Computed values

Crystal & Space group & Case & Functional & Remark & Result \\
\hline
m-Hf0.5Zr0.5O2 (space group P21/c) with uncompensated oxygen vacancies at 1.56% of oxygen sites & - & unstressed, disorder represented by a single Hf16Zr16O63 quasirandom cell & r2SCAN+rVV10 & not checked against measurements & energy above the polar orthorhombic phase (Pca2_1) -32.8 meV per formula unit \\
bare Ru(0001) surface & - & reaction [C2H5O]* + Ru(PhEt)(Et-chd) → [C2H5O]Ru(PhEt)* + Et-chd (Ru(PhEt)(Et-chd) = (1-ethyl-1,4-cyclohexadiene)(ethylbenzene)ruthenium) at a full inhibitor layer of ethanol (bound by EtOH → C2H5O* + ½ H2; 5.7 per nm²), less one molecule per cell,, 1.57 nm² supercell, gas pressure 10 Pa & transition-state theory on rev-vdW-DF2//r2SCAN+rVV10 & not checked against measurements; a spectator ligand has slipped on or left its metal; from a constrained structure, not a true saddle; the true top may be higher; with estimated vibrations & log10 of the site-normalized net reaction rate in s⁻¹ at 150 °C, with competing channels neglected -33.7; log10 of the site-normalized net reaction rate in s⁻¹ at 250 °C, with competing channels neglected -27.6; log10 of the site-normalized net reaction rate in s⁻¹ at 350 °C, with competing channels neglected -23.4 \\
pristine Cu(111) & - & ordered monolayer of the thiol C12H23F3S (R-SH → RS* + ½ H2, R = 12,12,12-trifluorododecyl) & rev-vdW-DF2 & this kind of calculation missed its lab check; without the metal adatoms that real thiolates bind & most stable coverage by energy per molecule (among 3.04, 3.64 and 4.55) 3.04 molecules/nm² \\
am-InGaZnO4 & - & O atom (bonded to 1 In, 1 Ga and 1 Zn; to 1 In, 1 Ga and 2 Zn without the defect; 2.38 Å from the defect) at an O vacancy (charge +2; the missing O was bonded to 2 In and 2 Zn; nearest metals Zn at 2.2 Å, In at 2.3 Å, In at 2.4 Å, Zn at 2.5 Å and Zn at 3.4 Å) & HSE06 on r2SCAN geometries & such values missed their lab check; a learned potential made the glass & ¹⁷O QCC (C_Q) 5.57 MHz \\
F in place of one Si atom 4.4 Å below the Si-terminated tetragonal WSi2(112) surface & - & - & rev-vdW-DF2 & this method missed its lab check on pure metals & reaction energy for substituting F for Si, consuming HF(g) and yielding ½ H2(g) and Si(s) 3.33 eV \\
gas-phase electron-impact dissociative ionization e + CdBr2 → CdBr⁺ + Br + 2e & - & - & PBE0-D3(BJ)//ωB97X-D3(BJ) & not checked against measurements & thermodynamic threshold (T = 0 K) 11.85 eV \\
CH3CH2CH2CH3 adsorbed on Si-terminated TiSi(210) (axes b < c < a) & - & - & detailed balance with unit sticking on r2SCAN+rVV10//rev-vdW-DF2 & the same calculation in rev-vdW-DF2 missed its lab check on binding energies & log₁₀ of the desorption rate coefficient in s⁻¹ at 200 °C 10.8; log₁₀ of the desorption rate coefficient in s⁻¹ at 300 °C 11.6; log₁₀ of the desorption rate coefficient in s⁻¹ at 400 °C 12.2 \\
the gas-phase dissociation CuCp(CNMe)⁺ → CuCp⁺ + CNMe & - & CNMe: methyl isocyanide & ωB97M-V//ωB97X-D3(BJ) & not checked against measurements & energy of dissociation at 0 K 2.60 eV \\
elementary step CH3C(O)2CHC(C)O* + O* → CH3C(O)2CC(C)O* + OH* on Mo(110) & - & - & RPBE//rev-vdW-DF2 & not checked against measurements & ΔE_rxn (species adsorbed separately) 1.32 eV \\
free-standing HfO2 slab (parent phase: polar orthorhombic Pca21, orientation: (110), cation layers: 8) & - & polar axis [001], NH occupying surface O sites at a coverage of 1 per 36 Å² on each face & r2SCAN on r2SCAN+rVV10 geometries & not checked against measurements; sensitive to the arrangement of H & abs(E_vac(top face) − E_vac(bottom face)) 0.01 eV \\
gas-phase dissociative electron attachment e⁻ + ZnMe(nPr) → ZnMe + nPr⁻ & - & - & r2SCAN-D4//ωB97X-D3(BJ) & not checked against measurements & thermodynamic threshold (T = 0 K) 2.89 eV \\
tetragonal Ta3Be2 & No. 127 & - & r2SCAN + Boltzmann transport & this method missed its lab check; the phonons aren't converged; the mean free path is too short for Boltzmann transport to be reliable & electrical resistivity due to phonon scattering at 673 K, current along a 89.2 μΩ cm; electrical resistivity due to phonon scattering at 673 K, current along c 49.9 μΩ cm; directionally averaged electron-phonon resistivity at 673 K 70.6 μΩ cm \\
a-SiO2 with a surface OH coverage of 4.1 per nm² & - & reaction [C6H4N3]* + Ru(tmm)(CO)3 → [C6H4N3]Ru(tmm)(CO)2* + CO (Ru(tmm)(CO)3 = tricarbonyl(trimethylenemethane)ruthenium) at a full inhibitor layer of benzotriazole (bound by benzotriazole + OH* → C6H4N3* + H2O; 2.1 per nm²), less one molecule per cell,, supercell area of 1.45 nm² & rev-vdW-DF2//r2SCAN+rVV10 & not checked against measurements; a lower path may exist; an unconfirmed saddle; one patch of a glass that a learned potential made; the reference layer relaxed to a lower form; the slab has a lower form & transition-state energy relative to the separated reactants 1.43 eV; activation energy from the adsorbed state 2.09 eV \\
elementary step WO(CH3)F3* + H* → WOF3* + CH4* on W(110) & - & - & rev-vdW-DF2 & this method missed its lab check & activation energy relative to the separately adsorbed reactants 1.20 eV \\
HCHO on Si-terminated NiSi2(111) & - & - & RPBE//rev-vdW-DF2 & the same calculation in rev-vdW-DF2 missed its lab check on binding energies & harmonic ΔG_ads at 200 °C, 10 Pa 0.41 eV; harmonic ΔG_ads at 300 °C, 10 Pa 0.67 eV; harmonic ΔG_ads at 400 °C, 10 Pa 0.93 eV \\
amorphous 1:2:1 indium-gallium-zinc oxide & - & O atom (bonded to 4 Zn; to 3 Zn without the defect; 2.49 Å from the defect) at interstitial H (charge -1; as H on metal; nearest metals Zn at 1.8 Å, In at 1.9 Å, Zn at 2.8 Å, Ga at 3.0 Å and Zn at 3.2 Å) & HSE06 on r2SCAN geometries & such values missed their lab check; a learned potential made the glass; usually not the lowest form at this charge; includes a lasting rearrangement of the glass & ¹⁷O QCC (C_Q) 2.06 MHz \\